formula & symmetry & functional & calculated least direct gap [eV] \\
\hline
RbK3S2 & R3m & r2SCAN & 2.69 \\
monoclinic SCl5PO & P21/m & r2SCAN+rVV10 & 2.03 \\